HSE06@PBE gives HfZrO4 (space group R-3m, #166) (at 1.5 GPa) a calculated Eg^dir of 5.573 eV.